Within HSE06, Hf2NiSn3 in R-3m is found to have a softest optical mode frequency at q = 0 (negative if unstable) of -52.50 1/cm.